Q: What does derived from a search for surface states (r2SCAN+rVV10) give for CdAlSbTe (R3m)?
A: The surface-to-bulk band gap ratio (semilocal DFT) is 95 %.

Q: What does derived from a search for surface states (r2SCAN+rVV10) give for tin selenohypodiphosphate (Sn<sub>2</sub>P<sub>2</sub>Se<sub>6</sub>) (P2<sub>1</sub>/c)?
A: The surface-to-bulk band gap ratio (semilocal DFT) is 100 %.

Q: What does derived from a search for surface states (r2SCAN) give for yttrium indium oxide (YInO<sub>3</sub>) (P6<sub>3</sub>cm)?
A: The surface-to-bulk band gap ratio (semilocal DFT) is 95 %.

Q: What does derived from a search for surface states (r2SCAN) give for sulvanite-type copper tantalum selenide?
A: The surface-to-bulk band gap ratio (semilocal DFT) is 89 %.

Task: estimate the derived from a search for surface states (r2SCAN) result for PbSb2O6-type SrSb2O6 (P-31m) (remark: may differ on a face or cut of like energy).
Answer: surface-to-bulk band gap ratio (semilocal DFT) 92 %

Q: What does derived from a search for surface states (r2SCAN) give for magnesium orthosilicate (Mg<sub>2</sub>SiO<sub>4</sub>) (Pbam) (remark: may differ on a face or cut of like energy)?
A: The surface-to-bulk band gap ratio (semilocal DFT) is 76 %.

Q: What does derived from a search for surface states (r2SCAN+rVV10) give for ordered Hg<sub>0.25</sub>Cd<sub>0.75</sub>Te (P-43m) (remark: may differ on a face or cut of like energy)?
A: The surface-to-bulk band gap ratio (semilocal DFT) is 100 %.

Task: estimate the derived from a search for surface states (r2SCAN+rVV10) result for ordered BeSnAs<sub>1.5</sub>P<sub>0.5</sub> (C2) (remark: may differ on a face or cut of like energy).
Answer: surface-to-bulk band gap ratio (semilocal DFT) 52 %

Task: estimate the derived from a search for surface states (r2SCAN+rVV10) result for AgMg<sub>2</sub>InS<sub>4</sub> (Cm) (remark: may differ on a face or cut of like energy).
Answer: surface-to-bulk band gap ratio (semilocal DFT) 100 %

Task: estimate the derived from a search for surface states (r2SCAN) result for ordered Cd<sub>0.5</sub>Zn<sub>0.5</sub>Te (I-42d) (remark: may differ on a face or cut of like energy).
Answer: surface-to-bulk band gap ratio (semilocal DFT) 100 %

Q: What does derived from a search for surface states (r2SCAN) give for chalcopyrite BeGeP<sub>2</sub> (remark: may differ on a face or cut of like energy)?
A: The surface-to-bulk band gap ratio (semilocal DFT) is 62 %.

Task: estimate the derived from a search for surface states (r2SCAN+rVV10) result for sulvanite copper niobium sulfide.
Answer: surface-to-bulk band gap ratio (semilocal DFT) 88 %

Task: estimate the derived from a search for surface states (r2SCAN+rVV10) result for ordered MgSnAs<sub>0.5</sub>P<sub>1.5</sub> (C2) (remark: may differ on a face or cut of like energy).
Answer: surface-to-bulk band gap ratio (semilocal DFT) 74 %

Task: estimate the derived from a search for surface states (r2SCAN+rVV10) result for ordered Mg<sub>0.6</sub>Hg<sub>0.4</sub>Se (I-4m2).
Answer: surface-to-bulk band gap ratio (semilocal DFT) 100 %

Q: What does derived from a search for surface states (r2SCAN) give for Sr4In6O13 (Iba2) (remark: may differ on a face or cut of like energy)?
A: The surface-to-bulk band gap ratio (semilocal DFT) is 92 %.

Task: estimate the derived from a search for surface states (r2SCAN+rVV10) result for BaMg<sub>2</sub>Sb<sub>2</sub> (P-3m1).
Answer: surface-to-bulk band gap ratio (semilocal DFT) 100 %